Computed values

1. Pd-Pt-Hg-Bi compound Pd<sub>2</sub>Pt<sub>3</sub>Hg<sub>2</sub>Bi<sub>4</sub> (No. 166): r2SCAN meta-GGA shear modulus 22 GPa, modulus of elasticity 61 GPa
2. lutetium nickel titanium oxide (Lu<sub>16</sub>NiTi<sub>15</sub>O<sub>56</sub>) (No. 166): r2SCAN meta-GGA average volume per atom 11.3 Å³ per atom
3. Cs<sub>3</sub>O<sub>5</sub>Sb (No. 19), ISPIN = 1: r2SCAN meta-GGA ΔE<sub>f</sub> -1.44 eV per atom
4. ClGaH<sub>2</sub>O<sub>2</sub> (No. 14): r2SCAN meta-GGA shear modulus 15 GPa, modulus of elasticity 38 GPa
5. Al<sub>16</sub>Li<sub>16</sub>S<sub>2</sub>Se<sub>37</sub>Zn<sub>8</sub> (No. 1): r2SCAN+rVV10 density 3.76 g/cc, ΔE vs. competing phases 37 meV per atom, energy of cohesion 3.73 eV per atom
6. Zr2SnO5 (P21/c): r2SCANh ΔE<sub>f</sub> -3.14 eV per atom
7. platinum tin silicide (Pt<sub>4</sub>SnSi<sub>3</sub>) (No. 4), (20-1) facet: r2SCAN meta-GGA (remark: perhaps lowered by a distortion) surface formation energy 0.90 J/m2
8. K<sub>2</sub>S<sub>22</sub>Se<sub>3</sub> (No. 5): r2SCAN+rVV10 net magnetic moment μ 0.00 μB per atom
9. Be2SiC2 (P42/nmc): r2SCAN+rVV10 density 2.84 g/cc, ΔE vs. competing phases 185 meV per atom, energy of cohesion 5.72 eV per atom
10. Cs<sub>2</sub>F<sub>24</sub>K<sub>6</sub>Rb<sub>6</sub>Si<sub>4</sub>Te<sub>3</sub> (No. 119): r2SCAN meta-GGA ΔE<sub>f</sub> -2.98 eV per atom
11. C<sub>4</sub>Hf<sub>9</sub>N<sub>6</sub> (No. 2), temperature: 1600: PET-MAD spread in axial thermal expansivity (largest minus smallest) from 300 to 1600 K, by molecular dynamics with a foundation-model potential 1.0 ppm/K
12. HfLuNO<sub>5</sub>Sr<sub>3</sub>(11-1) slab (No. 9): r2SCAN meta-GGA surface formation energy 0.90 J/m2
13. zirconium bromide (ZrBr<sub>2</sub>) (No. 2): r2SCAN+rVV10 bulk elastic modulus 27 GPa
14. LuAgS2 (R-3m): r2SCAN meta-GGA average volume per atom 20.8 Å³ per atom
15. Mg3CdV4F16 (Immm), (110) surface: r2SCAN+U surface formation energy 0.83 J/m2
16. PdPtIn2 (P-3m1): r2SCAN meta-GGA shear modulus 24 GPa, modulus of elasticity 68 GPa
17. LuOs2SiC (Cmcm): r2SCAN meta-GGA shear modulus 87 GPa, modulus of elasticity 232 GPa
18. lead hafnium tin oxide (Pb<sub>2</sub>HfSnO<sub>6</sub>) (No. 146): a calculation of effective masses (r2SCAN on HSE06's structure, without spin-orbit coupling) splitting between the top two valence bands at the VBM 0.52 eV
19. cesium scandium carbide (CsSc<sub>22</sub>C<sub>17</sub>) (No. 2): r2SCAN meta-GGA average volume per atom 15.7 Å³ per atom
20. CsGa3Te4 (P2/m): r2SCAN+rVV10 fraction of the Wulff shape covered by the predominant {hkl} family 38 %, flatness of the equilibrium crystal habit 1.3
21. cobalt palladium telluride (CoPd<sub>5</sub>Te<sub>4</sub>) (No. 5): r2SCAN meta-GGA largest site-resolved magnetic moment 1.46 μB, volume magnetization μ<sub>0M</sub> 0.00 T, magnitude of the spin polarisation P at the Fermi energy 0.00 %, energy gain of the FM state over the most stable alternative spin configuration -4.2 meV per magnetic atom
22. LiZn6Mo16TcO56(010) slab (P1): r2SCAN meta-GGA (remark: may be polar) surface formation energy 0.24 J/m2
23. cobalt aluminum silicide (Co<sub>3</sub>AlSi<sub>4</sub>) (No. 166): r2SCAN meta-GGA net magnetic moment μ 0.00 μB per atom
24. B<sub>16</sub>Bi<sub>8</sub>Fe<sub>7</sub>O<sub>48</sub>Pr (No. 1): r2SCAN+U (remark: 4f moments left out; the magnetic order is undecided) largest site-resolved magnetic moment 4.07 μB, volume magnetization μ<sub>0M</sub> 0.07 T, energy gain of the FM state over the most stable alternative spin configuration -7 meV per magnetic atom
25. Ba-Au-Bi compound Ba<sub>11</sub>Au<sub>12</sub>Bi<sub>12</sub> (No. 182): r2SCAN meta-GGA bulk elastic modulus 41 GPa
26. Th3Bi (P4/nmm), no spin: r2SCAN meta-GGA average volume per atom 33.3 Å³ per atom
27. AsB<sub>5</sub>N<sub>4</sub>Zr<sub>8</sub> (No. 194): r2SCAN meta-GGA ΔE<sub>f</sub> -1.38 eV per atom
28. BiKNa<sub>11</sub>Nb<sub>3</sub>O<sub>16</sub>(021) slab (No. 8): r2SCAN meta-GGA surface formation energy 0.46 J/m2
29. Ba<sub>2</sub>C<sub>7</sub>O (No. 12): r2SCAN meta-GGA net magnetic moment μ 0.00 μB per atom
30. scandium titanium nitride (Sc<sub>5</sub>Ti<sub>4</sub>N<sub>7</sub>) (No. 8), dilute O solute: r2SCAN meta-GGA solution energy of O on the N site -6.84 eV, heat of solution of oxygen on the nitrogen sublattice at the solubility limit 0.17 eV, volume change per O atom substituting for N -1.5 Å^3
31. Ni-Zr-Sn compound Ni<sub>2</sub>ZrSn (No. 194): r2SCAN meta-GGA shear modulus 72 GPa, modulus of elasticity 188 GPa
32. cadmium chloride (CdCl<sub>2</sub>) (No. 164): an optimally tuned hybrid (PBE-based, with a spin-orbit correction) calculated direct–fundamental bandgap difference (optimally tuned hybrid functional) 0.14 eV